Simulation summary

Within DFT-LDA, RuCuGa4 (Pmmm, no. 47) (+0.75% biaxial strain in the (001) plane) is found to have a cell volume per atom of 15 A^3/atom.

Within PBE+D3(BJ), MgSn3O4 (P4mm, no. 99) is found to have a cell volume per atom of 17 A^3/atom.